* Si5C7 (P1, #1): SCAN volume 9.2 Å³ per atom